DFT results

Calculations on dissociative electron attachment to gas-phase MoOCl4 yielding Cl⁻ and MoOCl3 with ωB97M-V//ωB97X-D3(BJ) (remark: not checked against measurements) yield a 0 K thermochemical threshold energy of -1.76 eV.
With r²SCAN on r²SCAN+rVV10 geometries, we obtain for one H2 molecule in a-Al2SiO5 (at one cell's lowest site, centred 2.68 Å from the nearest atom of the undisturbed glass, closest contact H to O 2.50 Å) (remark: not checked against measurements; a learned potential made the glass) a gas insertion energy E_ins (w.r.t. the free gas, negative for binding) of -0.02 eV.
Calculations on benzotriazole adsorbed on dried amorphous SiO2, with strained, exposed Si and 1.4 free OH per nm² (coverage 0.69 per nm², intact) with r²SCAN+rVV10 (remark: one small patch, and a learned potential made the glass; the surface is metastable, as it has a lower form) yield a net Bader charge of the adsorbate of 0.05 e and a ΔE_vac on adsorption of -1.66 eV.
Calculations on Al1 N1 [P6_3mc, hexagonal] (wurtzite structure, under a constant hydrostatic pressure of 4 GPa, in shear on (0001) along [1-100], other stresses relaxed, stress and strain counted from the hydrostatic state) with PBEsol yield a τ_true at shear strain γ = 1.4% of 1.57 GPa, a τ_true at shear strain γ = 3.5% of 3.89 GPa, a τ_true at shear strain γ = 7% of 7.56 GPa, a τ_true at shear strain γ = 10.5% of 10.8 GPa, a τ_true at shear strain γ = 14% of 13.5 GPa and a τ_true at shear strain γ = 17.5% of 15.6 GPa.
With r²SCAN, we obtain for a Zn atom (bonded to 4 O; 2.49 Å from the defect) at interstitial H (charge +1; as a hydroxyl; nearest metals Zn at 2.5 Å, Zn at 2.5 Å, Zn at 2.6 Å, Zn at 2.7 Å and Ga at 3.2 Å) in amorphous In-Ga-Zn oxide (In:Ga:Zn = 1:1:4) (remark: such values missed their lab check; a learned potential made the glass; the sign means little, as η is near 1) a C_Q (e²qQ/h) of ⁶⁷Zn of -16.1 MHz and an asymmetry parameter η of the electric field gradient tensor of 0.95.
Calculations on tantalum on a lattice site (TaPt) in Pt [Fm-3m, cubic] with RPBE (remark: the same calculation in PBEsol missed its lab check) yield a relaxation volume ΔV_rel of 1.5 Å³, a dE_f/dε for biaxial strain in the (111) plane, tension positive of -16 meV/% and a ∂E_form/∂ε for [100] uniaxial loading with free lateral relaxation, tensile strain positive of -4 meV/%.
Calculations on an excess hydrogen atom in a-Mo2C (in one cell, at the highest saddle of the easiest endless path, with nearby atoms Mo 1.78, Mo 1.87, Mo 1.89 Å away, without zero-point energy) with r²SCAN (remark: not checked against measurements; for H in metallic glasses such barriers are mostly above the measured ones; a learned potential made the glass) yield an Ea,perm (per atom, vs. H2 gas) of 0.56 eV and an Ea for diffusion of 0.68 eV.
With RPBE//rev-vdW-DF2, we obtain for the elementary step SiClF3* → SiF3* + Cl* on the Si-terminated (011) surface of IrSi (axes b < a < c) (remark: the reactant is unbound in this method, so this means little) an activation barrier relative to the adsorbed reactant of 0.89 eV.
Calculations on oxygen in an interstitial position (O_i) in Al1 Li1 [Fd-3m, cubic] with LAK + defect scattering theory (remark: not checked against measurements) yield a specific residual resistivity (dilute limit) of 194 μΩ cm per at.%.
With r²SCAN, we obtain for an In atom (bonded to 4 O and 1 H; to 6 O without the defect; 2.01 Å from the defect) at an O vacancy holding two H (charge 0; as two H on metals; the missing O was bonded to 3 In and 1 Zn; nearest metals Zn at 1.9 Å, In at 2.2 Å, In at 2.2 Å, In at 2.3 Å and Zn at 3.0 Å) in amorphous InGaZnO4 (remark: such values missed their lab check, which had only other elements; a learned potential made the glass) a QCC C_Q for In-115 of 240 MHz and an asymmetry parameter η of the electric field gradient tensor of 0.76.
Calculations on GeH4 adsorbed on TiN(111), with a full layer of O in the places of the next N, and H on one O in three (coverage 1.08 per nm², intact) with r²SCAN+rVV10 (remark: an idealized termination) yield an adsorption-induced deformation energy of the surface of 0.00 eV, an adsorbate deformation energy of 0.00 eV, an interaction energy (E_int) of the distorted fragments, adsorbate and surface of -0.29 eV, a nonlocal dispersion component of E_ads of -0.17 eV, a change in zero-point vibrational energy on adsorption of 0.03 eV and a maximum adsorbate vibrational wavenumber (harmonic approximation) of 2166 cm^-1.
Calculations on CCO on Ni(111) with RPBE//rev-vdW-DF2 (remark: the same calculation in rev-vdW-DF2 missed its lab check) yield a formation energy (gas-phase references: CH4, H2O, H2) of 3.63 eV.